Crystal & Space group & System & Theory & Remark & Surface formation energy [J m-2] \\
\hline
ZrGe$_{2}$ & No. 63 & (010)-oriented surface & DFT-r2SCAN & - & 1.4 \\
BeCuGePN$_{4}$ & No. 82 & (101)-oriented surface & DFT-r2SCAN & may be polar & 1.9 \\
Nb$_{14}$GaLi$_{13}$O$_{28}$ & No. 147 & (0001)-oriented surface & DFT-r2SCAN & may be polar & 0.9 \\
double perovskite NbGaCa$_{2}$O$_{6}$ & - & (010)-oriented surface & DFT-r2SCAN & - & 1.3 \\
Au$_{3}$Nb$_{2}$Ti$_{3}$C$_{4}$ & No. 194 & (0001)-oriented surface & DFT-PBEsol & - & 1.1 \\
Na2Ag2GaAl3O8 & P1 & (101) surface & DFT-r2SCAN & - & 1.2 \\
W$_{2}$TiC$_{2}$ & No. 166 & (01-15)-oriented surface & DFT-r2SCAN & - & 1.9 \\
RhNi$_{2}$Y$_{3}$As$_{3}$ & No. 63 & (011)-oriented surface, spin-unpolarized & DFT-r2SCAN & - & 1.2 \\
Pd$_{3}$Rb$_{2}$Se$_{4}$ & No. 69 & (001)-oriented surface & DFT-r2SCAN & - & 0.1 \\
InCsO$_{2}$ & No. 122 & (112)-oriented surface & DFT-r2SCAN & - & 0.8 \\
Zr15Ag2Hg2Sb & P42/m & (110) surface & r2SCAN+rVV10 & - & 2.0 \\
AlHfMn$_{2}$ & No. 225 & (100)-oriented surface & DFT-r2SCAN & - & 1.7 \\
Mg2HgZnSe4 & I-42m & (110) surface & r2SCAN+rVV10 & - & 0.5 \\
MoNbO$_{4}$ & No. 2 & (1-10)-oriented surface & DFT-r2SCAN & - & 1.6 \\
RhNiEr$_{2}$As$_{2}$ & No. 187 & (10-13)-oriented surface, spin-unpolarized & r2SCAN+rVV10 & - & 1.6 \\
HgBaTe$_{2}$ & No. 29 & (100)-oriented surface & r2SCAN+rVV10 & perhaps lowered by a distortion & 0.4 \\
YB$_{4}$ & No. 127 & (111)-oriented surface & DFT-r2SCAN & - & 2.1 \\
TbLiSe$_{2}$ & No. 166 & (10-17)-oriented surface & DFT-r2SCAN & - & 0.4 \\
Cu$_{2}$Sc$_{6}$O & No. 14 & (001)-oriented surface & r2SCAN+rVV10 & - & 1.8 \\
Ir$_{3}$Zr$_{3}$SiP$_{2}$ & No. 189 & (20-21)-oriented surface & DFT-PBEsol & - & 2.0 \\
Bi$_{2}$InNaCs$_{2}$ & No. 72 & (010)-oriented surface & r2SCAN+rVV10 & - & 0.2 \\
In2TeO6 & P321 & (01-11) surface & r2SCAN+rVV10 & may be polar & 1.6 \\
KBa4Sr3Ir4Ta4O24 & P-43m & (210) surface & DFT-r2SCAN & - & 1.5 \\
Re$_{4}$Zn$_{3}$Si$_{5}$O$_{6}$N$_{10}$ & No. 160 & (10-14)-oriented surface & DFT-PBEsol & may be polar & 2.1 \\